Task: estimate the r2SCAN+U result for F5 Fe1 K1 Rb2 (space group P$\bar{4}$2$_{1}$m).
Answer: theoretical density 3.65 g/cc and energy relative to competing phases 20 meV per atom

Experiment gives Mn2O3 (bixbyite, Tl2O3 type, Ia-3) a density of 5.032 g/cm³ (298 K, X-ray density).
Q: What does r2SCAN+U+rVV10 give for Mn2O3 (space group R-3)?
A: The theoretical density is 5.16 g/cc and the energy relative to competing phases is 18 meV per atom.

Task: estimate the r2SCAN result for Au1 F4 Li1 (space group P4$_{2}$/m).
Answer: theoretical density 5.34 g/cc and E$_{coh}$ per atom 3.29 eV atom⁻¹

Task: estimate the r2SCAN+rVV10 result for Al1 C1 O1 Sc1 (space group R$\bar{3}$m).
Answer: theoretical density 3.59 g/cc, energy relative to competing phases 15 meV per atom and E$_{coh}$ per atom 6.58 eV atom⁻¹

In experiments on Ag1 Te2 Tm1 (trigonal, CuScS2 type, P3m1), the density is 7.93 g/cm³ (X-ray).
Q: What does r2SCAN+rVV10 give for Ag1 Te2 Tm1 (space group P6$_{3}$mc)?
A: The theoretical density is 7.18 g/cc and the energy relative to competing phases is 39 meV per atom.

Q: What does r2SCAN+rVV10 give for C3 I2 O3 Ru1 (space group C2/m)?
A: The theoretical density is 3.77 g/cc, the energy relative to competing phases is 63 meV per atom and the E$_{coh}$ per atom is 5.26 eV atom⁻¹.

When Fe1 K1 S2 (C2/c) is measured, the density is 2.563 g/cm³.
Q: What does r2SCAN give for Fe1 K1 S2 (space group C2/c)?
A: The theoretical density is 2.64 g/cc and the E$_{coh}$ per atom is 3.90 eV atom⁻¹.

Q: What does r2SCAN give for RhPb2 (space group Fddd)?
A: The theoretical density is 12.73 g/cc, the energy relative to competing phases is 30 meV per atom, the E$_{coh}$ per atom is 3.78 eV atom⁻¹ and the total density of states (TDOS) at E$_{F}$ is 0.60 per eV per atom.

Q: What does PBE give for Ca1 In1 Pt1 (space group Pnma)?
A: The theoretical density is 8.44 g/cc, the energy relative to competing phases is -29 meV per atom, the E$_{coh}$ per atom is 4.08 eV atom⁻¹ and the total density of states (TDOS) at E$_{F}$ is 0.46 per eV per atom.

Task: estimate the r2SCAN result for Mn3Rh4Sn (space group I4/mmm).
Answer: theoretical density 9.85 g/cc, E$_{coh}$ per atom 4.87 eV atom⁻¹ and total density of states (TDOS) at E$_{F}$ 0.473 per eV per atom

Q: What does r2SCAN+U give for Cs1 F6 Ni1 (space group P$\bar{1}$)?
A: The theoretical density is 3.93 g/cc.

Q: What does r2SCAN+rVV10 give for Cl1 I1 W1 (space group P$\bar{1}$) (nonmagnetic calculation)?
A: The theoretical density is 6.99 g/cc and the E$_{coh}$ per atom is 4.28 eV atom⁻¹.

Experimentally, KClO4 (Pnma) has a density of 2.5 g/cm³.
Task: estimate the r2SCAN result for KClO4 (space group I41/a).
Answer: theoretical density 2.57 g/cc, energy relative to competing phases 45 meV per atom and E$_{coh}$ per atom 2.97 eV atom⁻¹

Task: estimate the r2SCAN+rVV10 result for Cl2 O6 P2 Sn1 (space group P$\bar{3}$).
Answer: theoretical density 2.83 g/cc, energy relative to competing phases 15 meV per atom and E$_{coh}$ per atom 4.74 eV atom⁻¹

Q: What does r2SCAN give for As1 Cu1 K2 (space group Cmcm)?
A: The theoretical density is 3.24 g/cc, the energy relative to competing phases is -25 meV per atom and the E$_{coh}$ per atom is 2.57 eV atom⁻¹.

Q: What does r2SCAN+rVV10 give for Cl1 Hf1 N1 (space group R$\bar{3}$m)?
A: The theoretical density is 7.46 g/cc, the energy relative to competing phases is -159 meV per atom and the E$_{coh}$ per atom is 6.46 eV atom⁻¹.